Calculated properties

V2O5 (P21/m), temperature: 300 by Boltzmann equation in PET-MAD, on a structure that the potential relaxed and DFT didn't -> mean lattice thermal conductivity κ_L at 300 K (BTE, machine learning potential) 4.17 W m⁻¹ K⁻¹, highest principal lattice thermal conductivity at 300 K from the Peierls–Boltzmann equation with a machine-learned force field 7.87 W m⁻¹ K⁻¹, mean phonon thermal conductivity κ_ph at 300 K for isotopically pure material (Boltzmann transport, machine-learned force field) 4.18 W m⁻¹ K⁻¹, MLIP-BTE average phonon linewidth normalized by frequency at 300 K 3.56 %, ratio of coherences' conductivity κ_C to total lattice thermal conductivity at 300 K (Boltzmann equation, machine-learned force field) 12.76 %, relative weight of the four-phonon channel in the scattering of phonons that carry heat, from MLIP-based Boltzmann transport at 300 K 10.2 %; vs measured: V2O5 (Pmmn): thermal conductivity = 4.4 W/(m K) (298 K)
NaCa2YO4 (I-4m2), temperature: 300 by Boltzmann equation in PET-MAD, on a structure that the potential relaxed and DFT didn't -> mean lattice thermal conductivity κ_L at 300 K (BTE, machine learning potential) 9.83 W m⁻¹ K⁻¹, highest principal lattice thermal conductivity at 300 K from the Peierls–Boltzmann equation with a machine-learned force field 10.53 W m⁻¹ K⁻¹, MLIP-BTE phonon thermal conductivity at 300 K, minimised over all directions 8.43 W m⁻¹ K⁻¹, ratio of maximum to minimum directional lattice thermal conductivity at 300 K from the Boltzmann transport equation with a machine learning interatomic potential 1.25, mean phonon thermal conductivity κ_ph at 300 K for isotopically pure material (Boltzmann transport, machine-learned force field) 9.86 W m⁻¹ K⁻¹, MLIP-BTE average phonon linewidth normalized by frequency at 300 K 2.25 %
TlMn2O5 (Pbam), temperature: 300 by Boltzmann equation in PET-OMat, on a structure that the potential relaxed and DFT didn't -> mean lattice thermal conductivity κ_L at 300 K (BTE, machine learning potential) 2.68 W m⁻¹ K⁻¹, highest principal lattice thermal conductivity at 300 K from the Peierls–Boltzmann equation with a machine-learned force field 3.52 W m⁻¹ K⁻¹, MLIP-BTE phonon thermal conductivity at 300 K, minimised over all directions 2.09 W m⁻¹ K⁻¹, ratio of maximum to minimum directional lattice thermal conductivity at 300 K from the Boltzmann transport equation with a machine learning interatomic potential 1.68, mean phonon thermal conductivity κ_ph at 300 K for isotopically pure material (Boltzmann transport, machine-learned force field) 2.68 W m⁻¹ K⁻¹, MLIP-BTE average phonon linewidth normalized by frequency at 300 K 2.54 %
Zn3BeSe4 (P-4m2), temperature: 300 by Boltzmann equation in PET-MAD, on a structure that the potential relaxed and DFT didn't -> mean lattice thermal conductivity κ_L at 300 K (BTE, machine learning potential) 16.22 W m⁻¹ K⁻¹, highest principal lattice thermal conductivity at 300 K from the Peierls–Boltzmann equation with a machine-learned force field 17.31 W m⁻¹ K⁻¹, MLIP-BTE phonon thermal conductivity at 300 K, minimised over all directions 14.04 W m⁻¹ K⁻¹, ratio of maximum to minimum directional lattice thermal conductivity at 300 K from the Boltzmann transport equation with a machine learning interatomic potential 1.23, mean phonon thermal conductivity κ_ph at 300 K for isotopically pure material (Boltzmann transport, machine-learned force field) 17.18 W m⁻¹ K⁻¹, MLIP-BTE average phonon linewidth normalized by frequency at 300 K 0.82 %
Sr3MgZn2Mn2Pt4O18 (C2/m), temperature: 300 by Boltzmann equation in PET-OMat, on a structure that the potential relaxed and DFT didn't -> mean lattice thermal conductivity κ_L at 300 K (BTE, machine learning potential) 5.12 W m⁻¹ K⁻¹, highest principal lattice thermal conductivity at 300 K from the Peierls–Boltzmann equation with a machine-learned force field 6.89 W m⁻¹ K⁻¹, MLIP-BTE phonon thermal conductivity at 300 K, minimised over all directions 1.95 W m⁻¹ K⁻¹, ratio of maximum to minimum directional lattice thermal conductivity at 300 K from the Boltzmann transport equation with a machine learning interatomic potential 3.53, mean phonon thermal conductivity κ_ph at 300 K for isotopically pure material (Boltzmann transport, machine-learned force field) 5.17 W m⁻¹ K⁻¹, MLIP-BTE average phonon linewidth normalized by frequency at 300 K 1.91 %
MgW6O12 (R-3), temperature: 300 by Boltzmann equation in PET-MAD, on a structure that the potential relaxed and DFT didn't -> mean lattice thermal conductivity κ_L at 300 K (BTE, machine learning potential) 15.51 W m⁻¹ K⁻¹, highest principal lattice thermal conductivity at 300 K from the Peierls–Boltzmann equation with a machine-learned force field 15.79 W m⁻¹ K⁻¹, MLIP-BTE phonon thermal conductivity at 300 K, minimised over all directions 14.94 W m⁻¹ K⁻¹, ratio of maximum to minimum directional lattice thermal conductivity at 300 K from the Boltzmann transport equation with a machine learning interatomic potential 1.06, mean phonon thermal conductivity κ_ph at 300 K for isotopically pure material (Boltzmann transport, machine-learned force field) 15.61 W m⁻¹ K⁻¹, MLIP-BTE average phonon linewidth normalized by frequency at 300 K 1.17 %
RuSbTe (P21/c), temperature: 300 by Boltzmann equation in PET-MAD, on a structure that the potential relaxed and DFT didn't -> mean lattice thermal conductivity κ_L at 300 K (BTE, machine learning potential) 18.38 W m⁻¹ K⁻¹, highest principal lattice thermal conductivity at 300 K from the Peierls–Boltzmann equation with a machine-learned force field 19.21 W m⁻¹ K⁻¹, MLIP-BTE phonon thermal conductivity at 300 K, minimised over all directions 17.21 W m⁻¹ K⁻¹, ratio of maximum to minimum directional lattice thermal conductivity at 300 K from the Boltzmann transport equation with a machine learning interatomic potential 1.12, mean phonon thermal conductivity κ_ph at 300 K for isotopically pure material (Boltzmann transport, machine-learned force field) 19.35 W m⁻¹ K⁻¹, MLIP-BTE average phonon linewidth normalized by frequency at 300 K 0.27 %
Mg4VO5 (R-3m), temperature: 300 by Boltzmann equation in PET-OMat, on a structure that the potential relaxed and DFT didn't -> mean lattice thermal conductivity κ_L at 300 K (BTE, machine learning potential) 20.35 W m⁻¹ K⁻¹, highest principal lattice thermal conductivity at 300 K from the Peierls–Boltzmann equation with a machine-learned force field 22.74 W m⁻¹ K⁻¹, MLIP-BTE phonon thermal conductivity at 300 K, minimised over all directions 15.58 W m⁻¹ K⁻¹, ratio of maximum to minimum directional lattice thermal conductivity at 300 K from the Boltzmann transport equation with a machine learning interatomic potential 1.46, mean phonon thermal conductivity κ_ph at 300 K for isotopically pure material (Boltzmann transport, machine-learned force field) 21.64 W m⁻¹ K⁻¹, MLIP-BTE average phonon linewidth normalized by frequency at 300 K 0.96 %
ReOs2GaGe4 (Pnn2), temperature: 300 by Boltzmann equation in PET-MAD, on a structure that the potential relaxed and DFT didn't -> mean lattice thermal conductivity κ_L at 300 K (BTE, machine learning potential) 1.53 W m⁻¹ K⁻¹, highest principal lattice thermal conductivity at 300 K from the Peierls–Boltzmann equation with a machine-learned force field 1.78 W m⁻¹ K⁻¹, MLIP-BTE phonon thermal conductivity at 300 K, minimised over all directions 1.24 W m⁻¹ K⁻¹, ratio of maximum to minimum directional lattice thermal conductivity at 300 K from the Boltzmann transport equation with a machine learning interatomic potential 1.44, mean phonon thermal conductivity κ_ph at 300 K for isotopically pure material (Boltzmann transport, machine-learned force field) 1.54 W m⁻¹ K⁻¹, MLIP-BTE average phonon linewidth normalized by frequency at 300 K 2.53 %
CsRb2TlRe4Te8Se2 (R3), temperature: 300 by Boltzmann equation in PET-MAD, on a structure that the potential relaxed and DFT didn't -> mean lattice thermal conductivity κ_L at 300 K (BTE, machine learning potential) 0.14 W m⁻¹ K⁻¹, highest principal lattice thermal conductivity at 300 K from the Peierls–Boltzmann equation with a machine-learned force field 0.14 W m⁻¹ K⁻¹, MLIP-BTE phonon thermal conductivity at 300 K, minimised over all directions 0.13 W m⁻¹ K⁻¹, ratio of maximum to minimum directional lattice thermal conductivity at 300 K from the Boltzmann transport equation with a machine learning interatomic potential 1.09, mean phonon thermal conductivity κ_ph at 300 K for isotopically pure material (Boltzmann transport, machine-learned force field) 0.14 W m⁻¹ K⁻¹, MLIP-BTE average phonon linewidth normalized by frequency at 300 K 7.40 %
Rb2Sr3Sb4 (Pnma), temperature: 300 by Boltzmann equation in PET-MAD, on a structure that the potential relaxed and DFT didn't -> mean lattice thermal conductivity κ_L at 300 K (BTE, machine learning potential) 0.83 W m⁻¹ K⁻¹, highest principal lattice thermal conductivity at 300 K from the Peierls–Boltzmann equation with a machine-learned force field 0.84 W m⁻¹ K⁻¹, MLIP-BTE phonon thermal conductivity at 300 K, minimised over all directions 0.83 W m⁻¹ K⁻¹, ratio of maximum to minimum directional lattice thermal conductivity at 300 K from the Boltzmann transport equation with a machine learning interatomic potential 1.01, mean phonon thermal conductivity κ_ph at 300 K for isotopically pure material (Boltzmann transport, machine-learned force field) 0.83 W m⁻¹ K⁻¹, MLIP-BTE average phonon linewidth normalized by frequency at 300 K 2.10 %
AuZn2InSb8 (P21), temperature: 300 by Boltzmann equation in PET-MAD, on a structure that the potential relaxed and DFT didn't -> mean lattice thermal conductivity κ_L at 300 K (BTE, machine learning potential) 0.90 W m⁻¹ K⁻¹, highest principal lattice thermal conductivity at 300 K from the Peierls–Boltzmann equation with a machine-learned force field 1.03 W m⁻¹ K⁻¹, MLIP-BTE phonon thermal conductivity at 300 K, minimised over all directions 0.81 W m⁻¹ K⁻¹, ratio of maximum to minimum directional lattice thermal conductivity at 300 K from the Boltzmann transport equation with a machine learning interatomic potential 1.27, mean phonon thermal conductivity κ_ph at 300 K for isotopically pure material (Boltzmann transport, machine-learned force field) 0.90 W m⁻¹ K⁻¹, MLIP-BTE average phonon linewidth normalized by frequency at 300 K 2.17 %
Mg3BeTe4 (P-43m), temperature: 300 by Boltzmann equation in PET-MAD, on a structure that the potential relaxed and DFT didn't -> mean lattice thermal conductivity κ_L at 300 K (BTE, machine learning potential) 16.17 W m⁻¹ K⁻¹, highest principal lattice thermal conductivity at 300 K from the Peierls–Boltzmann equation with a machine-learned force field 16.17 W m⁻¹ K⁻¹, MLIP-BTE phonon thermal conductivity at 300 K, minimised over all directions 16.17 W m⁻¹ K⁻¹, ratio of maximum to minimum directional lattice thermal conductivity at 300 K from the Boltzmann transport equation with a machine learning interatomic potential 1.00, mean phonon thermal conductivity κ_ph at 300 K for isotopically pure material (Boltzmann transport, machine-learned force field) 17.72 W m⁻¹ K⁻¹, MLIP-BTE average phonon linewidth normalized by frequency at 300 K 0.79 %
CaZnAl2SnP4 (P3m1), temperature: 300 by Boltzmann equation in PET-MAD, on a structure that the potential relaxed and DFT didn't -> mean lattice thermal conductivity κ_L at 300 K (BTE, machine learning potential) 12.00 W m⁻¹ K⁻¹, highest principal lattice thermal conductivity at 300 K from the Peierls–Boltzmann equation with a machine-learned force field 15.79 W m⁻¹ K⁻¹, MLIP-BTE phonon thermal conductivity at 300 K, minimised over all directions 4.42 W m⁻¹ K⁻¹, ratio of maximum to minimum directional lattice thermal conductivity at 300 K from the Boltzmann transport equation with a machine learning interatomic potential 3.57, mean phonon thermal conductivity κ_ph at 300 K for isotopically pure material (Boltzmann transport, machine-learned force field) 12.35 W m⁻¹ K⁻¹, MLIP-BTE average phonon linewidth normalized by frequency at 300 K 0.99 %
PbPtO4 (Pnma), temperature: 300 by Boltzmann equation in PET-MAD, on a structure that the potential relaxed and DFT didn't -> mean lattice thermal conductivity κ_L at 300 K (BTE, machine learning potential) 16.24 W m⁻¹ K⁻¹, highest principal lattice thermal conductivity at 300 K from the Peierls–Boltzmann equation with a machine-learned force field 34.98 W m⁻¹ K⁻¹, MLIP-BTE phonon thermal conductivity at 300 K, minimised over all directions 4.37 W m⁻¹ K⁻¹, ratio of maximum to minimum directional lattice thermal conductivity at 300 K from the Boltzmann transport equation with a machine learning interatomic potential 8.01, mean phonon thermal conductivity κ_ph at 300 K for isotopically pure material (Boltzmann transport, machine-learned force field) 16.36 W m⁻¹ K⁻¹, MLIP-BTE average phonon linewidth normalized by frequency at 300 K 0.80 %
SiB2O5 (P3121), temperature: 300 by Boltzmann equation in PET-MAD, on a structure that the potential relaxed and DFT didn't -> mean lattice thermal conductivity κ_L at 300 K (BTE, machine learning potential) 4.19 W m⁻¹ K⁻¹, highest principal lattice thermal conductivity at 300 K from the Peierls–Boltzmann equation with a machine-learned force field 4.88 W m⁻¹ K⁻¹, MLIP-BTE phonon thermal conductivity at 300 K, minimised over all directions 2.82 W m⁻¹ K⁻¹, ratio of maximum to minimum directional lattice thermal conductivity at 300 K from the Boltzmann transport equation with a machine learning interatomic potential 1.73, mean phonon thermal conductivity κ_ph at 300 K for isotopically pure material (Boltzmann transport, machine-learned force field) 4.29 W m⁻¹ K⁻¹, MLIP-BTE average phonon linewidth normalized by frequency at 300 K 1.49 %